{"formula": "C₈H₁₂", "sg": "C2/c", "case": "at 6 GPa", "xc": "PBEsol+D3(BJ)", "electron effective mass [m_0]": 1.00}
{"formula": "β-MoSi2", "sg": "P6222", "case": "-0.5% uniaxial strain along [11-20]", "xc": "HSE06", "calculated direct gap E_g,dir [eV]": 1.107, "median of the optical transition energies [eV]": 4.224, "energy relative to the unstrained structure [meV atom⁻¹]": 0.476, "stress along the uniaxial loading direction (positive for tension) [GPa]": -2.147}
{"formula": "Ta2MoWSi2C6", "sg": "Cm", "xc": "SevenNet-l3i5 (machine-learned potential)", "V/N [Å^3/atom]": 12.9}
{"formula": "Ga₄SnSb₂Te", "sg": "Fmm2", "case": "(001)-plane biaxial strain: +2.4%", "xc": "r²SCAN", "energy relative to the unstrained structure [meV atom⁻¹]": 7.499, "half-trace of the in-plane stress tensor (compression negative) [GPa]": 1.706}
{"formula": "Zr3Ni4Ge4", "sg": "Immm", "case": "+1.5% shear strain between [100] and [010]", "xc": "AM05", "electronic density of states near the Fermi level (within about 0.4 eV) [states/eV per atom]": 0.445}
{"formula": "Al₃B₃N₄As₂", "sg": "P3m1", "case": "(0001)-plane biaxial strain: -0.5%", "xc": "rev-vdW-DF2", "electronic density of states near the Fermi level (within about 0.4 eV) [states/eV per atom]": 0.097, "energy relative to the unstrained structure [meV atom⁻¹]": 0.589, "half-trace of the in-plane stress tensor (compression negative) [GPa]": -1.723}
{"formula": "W₃Ta₂TiAl₂", "sg": "Pm", "xc": "EAM (force field)", "Hill-averaged shear modulus G_H [GPa]": 74.94, "Hill Young's modulus E_H [GPa]": 200.3, "VRH Poisson's ratio": 0.336, "aggregate compressional wave velocity V_P [km/s]": 5.025, "aggregate shear-wave velocity V_S [km/s]": 2.496, "θ_D from elastic constants [K]": 321.1}
{"formula": "SnSi₄C₃Ge₂", "sg": "Imm2", "case": "(100)-plane biaxial strain: +0.5%", "xc": "GFN1-xTB (tight binding)", "electronic density of states near the Fermi level (within about 0.2 eV) [states/eV per atom]": 0.153, "energy relative to the unstrained structure [meV atom⁻¹]": 0.383, "half-trace of the in-plane stress tensor (compression negative) [GPa]": 0.677}